First-principles data

According to PBEsol, V5C4N in R-3m, #166 has an electronic density of states near the Fermi level (within about 0.2 eV) of 0.603 states/eV per atom, a modulus of rigidity (Hill average) of 218.7 GPa, an E_VRH of 537.5 GPa, an elastic stiffness constant C11 of 615.4 GPa, an elastic stiffness constant C12 of 173.3 GPa and an elastic stiffness constant C13 of 203.5 GPa.